{"formula": "TaNbNi", "sg": "#46", "xc": "MS-PBEl", "calculated bandgap [eV]": 0.00}
{"formula": "CdPb4S5", "sg": "#71", "xc": "N12-SX", "calculated bandgap [eV]": 1.23}
{"formula": "Al4TeSeS2Br4", "sg": "#1", "xc": "HSE06+D3", "calculated bandgap [eV]": 3.99}
{"formula": "SrPbSn2O6", "sg": "#146", "case": "-0.8% uniaxial strain along [0001]", "xc": "HSE06", "calculated bandgap [eV]": 3.63}
{"formula": "Ba4N2HI", "sg": "#166", "case": "on the lattice of Ba4N2HBr", "xc": "DSH", "calculated bandgap [eV]": 2.57}
{"formula": "Co3Al2Ge2", "sg": "#71", "case": "on the lattice of Co3Ga2Ge2", "xc": "HSE06", "calculated bandgap [eV]": 0.00}
{"formula": "CaAl2GaSi", "sg": "#107", "case": "on the lattice of BaAl2GaSi", "xc": "LDA (VWN)", "calculated bandgap [eV]": 0.00}
{"formula": "NbSi2C3", "sg": "#156", "xc": "PBEsol", "calculated bandgap [eV]": 0.00}